According to r²SCAN, Sb replacing Ge or Si at the interface between Si0.5Ge0.5 and the Si(111) substrate (areal density 0.65 × 10¹⁴ cm⁻²) (remark: the alloy is an ordered stand-in) has an energy of segregation from the silicon interior to the interface of 0.02 eV and a segregation energy from bulk Si0.5Ge0.5 of -0.05 eV.

According to r²SCAN, In0.5Al0.5As on (001) In0.5Ga0.5As with Bi substitution for As at the interface (areal density 0.72 × 10¹⁴ cm⁻²) has a segregation energy from bulk In0.5Ga0.5As of 0.00 eV, a segregation energy from bulk In0.5Al0.5As of -0.19 eV and a band offset shift (In0.5Al0.5As − In0.5Ga0.5As) of 0.00 eV.

According to r²SCAN, B impurity on a mixed (Ge,Si) site at the interface between Ti5Si3(0001) and Si0.5Ge0.5(111) (areal density 0.63 × 10¹⁴ cm⁻²) (remark: another sort of site lies lower; the contact is strongly strained; the reference site may not be converged; an idealized interface; this method failed its lab check) has a segregation energy from bulk Si0.5Ge0.5 of -1.21 eV and a segregation energy from bulk Ti5Si3 of -2.26 eV.

According to r²SCAN, Te replacing Ge or Si at the interface between Si0.5Ge0.5 and the Si(111) substrate (areal density 1.95 × 10¹⁴ cm⁻²) (remark: the alloy is an ordered stand-in) has an energy of segregation from the silicon interior to the interface of -0.04 eV, a segregation energy from bulk Si0.5Ge0.5 of -0.13 eV and an impurity energy in bulk Si0.5Ge0.5 relative to bulk silicon of 0.08 eV.

According to r²SCAN, Se in place of Si at the interface of C49-TiSi2(021) on Si(110) (1.19×10¹⁴ per cm²) (remark: another sort of site lies lower; the contact is strongly strained; an idealized interface; this method failed its lab check) has an energy of segregation from the silicon interior to the interface of -2.16 eV, a segregation energy from bulk C49-TiSi2 of -1.48 eV and an impurity energy difference between bulk C49-TiSi2 and bulk Si, E(C49-TiSi2) − E(Si) of -0.68 eV.

According to r²SCAN, interfacial Al occupying the Si site in the C54-TiSi2(010)/Si(001) contact (areal density 0.67 × 10¹⁴ cm⁻²) (remark: the contact is strongly strained; the reference site may not be converged; an idealized interface; this method failed its lab check) has an energy of segregation from the silicon interior to the interface of -1.60 eV and a segregation energy E_seg referenced to C54-TiSi2 bulk (negative = favors interface) of -0.83 eV.

At the r²SCAN level, In0.5Al0.5P on (001) In0.5Ga0.5P with Te substitution for P at the interface (areal density 0.78 × 10¹⁴ cm⁻²) shows a segregation energy from bulk In0.5Ga0.5P of 0.07 eV and a segregation energy from bulk In0.5Al0.5P of -0.12 eV.

According to HSE06, substitutional Bi on the Si site at the CoSi2(001)/Si(001) interface with half an atomic plane of Co (areal density 1.69 × 10¹⁴ cm⁻²) (remark: the contact is strongly strained; the reference site may not be converged; an idealized interface; the same calculation in r2SCAN failed its lab check) has an energy of segregation from the silicon interior to the interface of -1.20 eV, a segregation energy from bulk CoSi2 of -2.29 eV and an impurity energy in bulk CoSi2 relative to bulk silicon of 1.09 eV.

At the HSE06 level, Cd in place of Al or Ga at the interface of Al0.25Ga0.75N on GaN(0001) (2.85×10¹⁴ per cm²) shows a segregation energy from bulk GaN of -0.02 eV, a segregation energy from bulk Al0.25Ga0.75N of 0.00 eV and a partitioning energy (bulk Al0.25Ga0.75N minus bulk GaN) of -0.02 eV.

According to r²SCAN, Bi_Si substitutional impurity at the PtSi(110)∥Si(111) interface (areal density 0.65 × 10¹⁴ cm⁻²) (remark: an idealized interface; this method failed its lab check) has an energy of segregation from the silicon interior to the interface of -1.37 eV, a segregation energy from bulk PtSi of -2.07 eV and an electron barrier change due to interface doping, Φ_Bn(doped) − Φ_Bn(clean) of -0.03 eV.

At the HSE06 level, F_i at the GeO2/Ge(111) heterointerface (areal density 1.79 × 10¹⁴ cm⁻²) (remark: another sort of site lies lower; a nearly equal site gives another shift; an idealized interface; this method failed its lab check) shows an energy of segregation from the germanium interior to the interface of -0.80 eV.

According to HSE06, As substituting for Si at the interface between Ti3SiC2(0001) and 4H-SiC(0001) (areal density 3.05 × 10¹⁴ cm⁻²) (remark: the reference site may not be converged; a lone dopant may differ; an idealized interface; the same calculation in r2SCAN failed its lab check on Si and Ge) has an interface segregation energy relative to bulk 4H-SiC of -1.90 eV, a segregation energy from bulk Ti3SiC2 of 2.05 eV and an impurity energy difference between bulk Ti3SiC2 and bulk 4H-SiC, E(Ti3SiC2) − E(4H-SiC) of -3.95 eV.

According to r²SCAN, Se in place of Si at the interface of SiO2 on Si(111), abrupt model (0.49×10¹⁴ per cm²) (remark: another sort of site lies lower; an idealized interface; this method failed its lab check) has an energy of segregation from the silicon interior to the interface of -0.12 eV and a dopant-induced potential step at the SiO2/Si interface (positive when SiO2 bands rise relative to Si) of -0.44 eV.

At the HSE06 level, Ge on (001)-oriented Si0.25Ge0.75 with Sb occupying Ge or Si lattice sites at the interface (areal density 1.59 × 10¹⁴ cm⁻²) (remark: the alloy is an ordered stand-in) shows a segregation energy from bulk Si0.25Ge0.75 of 0.01 eV, an energy of segregation from the germanium interior to the interface of -0.03 eV and a partitioning energy (bulk Ge minus bulk Si0.25Ge0.75) of 0.04 eV.

According to HSE06, Sc substituting for Ni at the NiSi(001)/Si(001) interface (areal density 1.12 × 10¹⁴ cm⁻²) (remark: another sort of site lies lower; a nearly equal site gives another shift; the contact is strongly strained; an idealized interface; the same calculation in r2SCAN failed its lab check) has a segregation energy from bulk NiSi of -2.65 eV.

At the r²SCAN level, hydrogen on an interstitial interface site of a NiSi2(001) film on Si(001) (areal density 0.84 × 10¹⁴ cm⁻²) (remark: another sort of site lies lower; an idealized interface; this method failed its lab check) shows an energy of segregation from the silicon interior to the interface of -1.37 eV, a segregation energy from bulk NiSi2 of -1.52 eV and an electron barrier change due to interface doping, Φ_Bn(doped) − Φ_Bn(clean) of -0.02 eV.

According to r²SCAN, Al substituting for Si at the Si(001)/SiO2 interface (abrupt model) (areal density 0.42 × 10¹⁴ cm⁻²) (remark: an idealized interface; this method failed its lab check) has an energy of segregation from the silicon interior to the interface of -1.15 eV.

At the r²SCAN level, CoSi2(001)/Si(001) contact with a half-monolayer Co interface layer and Sc dopant on the interfacial Co site (areal density 1.69 × 10¹⁴ cm⁻²) (remark: another sort of site lies lower; the contact is strongly strained; a lone dopant may differ; an idealized interface; this method failed its lab check) shows a segregation energy from bulk CoSi2 of -2.65 eV.

According to HSE06, In_Si substitutional impurity at the WSi2(110)∥Si(001) interface (areal density 1.12 × 10¹⁴ cm⁻²) (remark: an idealized interface; the same calculation in r2SCAN failed its lab check) has an energy of segregation from the silicon interior to the interface of -1.38 eV, a segregation energy from bulk WSi2 of -2.31 eV, an impurity energy in bulk WSi2 relative to bulk silicon of 0.93 eV and an electron barrier change due to interface doping, Φ_Bn(doped) − Φ_Bn(clean) of -0.10 eV.

At the HSE06 level, Sn_Si substitutional impurity at the TiSi(010)∥Si(110) interface (areal density 1.59 × 10¹⁴ cm⁻²) (remark: the contact is strongly strained; an idealized interface; the same calculation in r2SCAN failed its lab check) shows an energy of segregation from the silicon interior to the interface of -0.80 eV, a segregation energy from bulk TiSi of -2.40 eV and an impurity energy in bulk TiSi relative to bulk silicon of 1.61 eV.

At the r²SCAN level, Bi_Si substitutional impurity at the NiSi(010)∥Si(001) interface (areal density 1.69 × 10¹⁴ cm⁻²) (remark: an idealized interface; this method failed its lab check) shows an energy of segregation from the silicon interior to the interface of -0.88 eV, a segregation energy from bulk NiSi of -1.69 eV, an impurity energy in bulk NiSi relative to bulk silicon of 0.82 eV and an electron barrier change due to interface doping, Φ_Bn(doped) − Φ_Bn(clean) of -0.18 eV.

At the r²SCAN level, Be_In at the Au(001)/InP(001) interface (areal density 0.72 × 10¹⁴ cm⁻²) (remark: the reference site may not be converged; an idealized interface; this method failed its lab check on Si and Ge) shows a segregation energy from bulk InP of -0.44 eV.

According to HSE06, interstitial chlorine at the interface between C49-TiSi2(010) and Si(001) (areal density 1.69 × 10¹⁴ cm⁻²) (remark: another sort of site lies lower; the contact is strongly strained; a lone dopant may differ; an idealized interface; the same calculation in r2SCAN failed its lab check) has an energy of segregation from the silicon interior to the interface of -3.17 eV, a segregation energy from bulk C49-TiSi2 of -6.99 eV and an impurity energy difference between bulk C49-TiSi2 and bulk Si, E(C49-TiSi2) − E(Si) of 3.81 eV.

At the r²SCAN level, C_Si substitutional impurity at the TiSi(010)∥Si(110) interface (areal density 1.59 × 10¹⁴ cm⁻²) (remark: another sort of site lies lower; the contact is strongly strained; an idealized interface; this method failed its lab check) shows an energy of segregation from the silicon interior to the interface of -0.90 eV, a segregation energy from bulk TiSi of -1.21 eV and an impurity energy in bulk TiSi relative to bulk silicon of 0.31 eV.

At the r²SCAN level, hydrogen on an interstitial interface site of a PtSi(110) film on Si0.5Ge0.5(111) (areal density 0.63 × 10¹⁴ cm⁻²) (remark: another sort of site lies lower; an idealized interface; this method failed its lab check) shows a segregation energy from bulk Si0.5Ge0.5 of -1.44 eV and a segregation energy from bulk PtSi of -1.57 eV.

According to r²SCAN, Cl as an interstitial at the interface of GeO2 on Ge(001) (1.55×10¹⁴ per cm²) (remark: another sort of site lies lower; a nearly equal site gives another shift; an idealized interface; this method failed its lab check) has an energy of segregation from the germanium interior to the interface of -2.01 eV.

At the r²SCAN level, O_As at the Pt(001)/GaAs(001) interface (areal density 1.56 × 10¹⁴ cm⁻²) (remark: the reference site may not be converged; a lone dopant may differ; an idealized interface; this method failed its lab check on Si and Ge) shows a segregation energy from bulk GaAs of -1.55 eV.

According to HSE06, interstitial Cu at the SiO2/Si0.75Ge0.25(001) interface (areal density 1.66 × 10¹⁴ cm⁻²) (remark: a nearly equal site gives another shift; an idealized interface; this method failed its lab check) has a segregation energy from bulk Si0.75Ge0.25 of 0.10 eV.

According to HSE06, Al- or Ga-site In at the Al0.25Ga0.75As-on-GaAs(001) interface (areal density 1.56 × 10¹⁴ cm⁻²) has a segregation energy from bulk GaAs of -0.03 eV, a segregation energy from bulk Al0.25Ga0.75As of 0.00 eV, a partitioning energy (bulk Al0.25Ga0.75As minus bulk GaAs) of -0.03 eV and a band offset shift (Al0.25Ga0.75As − GaAs) of 0.00 eV.

According to r²SCAN, Ge substituting for Al, Ga or In at the In0.5Al0.5P/In0.5Ga0.5P(001) interface (areal density 0.78 × 10¹⁴ cm⁻²) has a segregation energy from bulk In0.5Ga0.5P of 0.01 eV and a segregation energy from bulk In0.5Al0.5P of 0.00 eV.

According to r²SCAN, In impurity on a mixed (Ge,Si) site at the interface between Ti5Si3(0001) and Si0.5Ge0.5(111) (areal density 1.88 × 10¹⁴ cm⁻²) (remark: another sort of site lies lower; the contact is strongly strained; an idealized interface; this method failed its lab check) has a segregation energy from bulk Si0.5Ge0.5 of -1.42 eV, a segregation energy from bulk Ti5Si3 of -1.77 eV and a partitioning energy (bulk Ti5Si3 minus bulk Si0.5Ge0.5) of 0.35 eV.

According to r²SCAN, interstitial Cl at the HfSi2(010)/Si(001) interface (areal density 1.69 × 10¹⁴ cm⁻²) (remark: another sort of site lies lower; the contact is strongly strained; a lone dopant may differ; an idealized interface; this method failed its lab check) has an energy of segregation from the silicon interior to the interface of -2.69 eV, a segregation energy from bulk HfSi2 of -1.60 eV and an impurity energy in bulk HfSi2 relative to bulk silicon of -1.09 eV.